amorphous SiO2 surface bearing 4.1 OH groups per nm², reaction O-[C3H9Si]* + AlMe2(OiPr) → O-AlMe(OiPr)* + [C3H9Si]Me (AlMe2(OiPr) = isopropoxodimethylaluminium) at a full inhibitor layer of (dimethylamino)trimethylsilane (bound by SiMe3(NMe2) + H* → SiC3H9* + C2H7N; 2.8 per nm²), 1.45 nm² slab cell, gas phase at 10 Pa; transition-state theory on r2SCAN+rVV10 (remark: not checked against measurements; one patch of a glass that a learned potential made; the slab has a lower form; with estimated vibrations); log10 of the site-normalised net rate (s⁻¹) at 150 °C, parallel reactions not considered -16.7; log10 of the site-normalised net rate (s⁻¹) at 250 °C, parallel reactions not considered -14.4; log10 of the site-normalised net rate (s⁻¹) at 350 °C, parallel reactions not considered -12.8